LAK on r²SCAN geometries run on a-InGaZnO4 (cooling rate 270 K/ps), H atom (of a hydroxyl; nearest O at 0.977 and 1.81 Å; its O has Zn at 2.15 Å (which has 3 O), In at 2.18 Å (6 O), In at 2.37 Å (5 O)) at interstitial H (charge -1; as a hydroxyl; nearest metals Ga at 2.4 Å, In at 2.5 Å, Zn at 2.5 Å, In at 2.8 Å and In at 2.8 Å) (remark: such values missed their lab check, which had only other elements; a learned potential made the glass; metals trap two of the electrons, and in HSE06 such forms are almost never as stable as charge +1; includes a lasting rearrangement of the glass) finished: ²H QCC (C_Q) = 0.255 MHz, quadrupole asymmetry parameter η = 0.03